Simulation summary

r2SCAN gives GaN$_{4}$Sc$_{3}$ (Pmmm) (+2.4% biaxial strain in the (010) plane) an elastic strain energy of 15.13 meV atom⁻¹ and a mean in-plane stress σ$_{∥}$ (positive = tensile) of 8.869 GPa.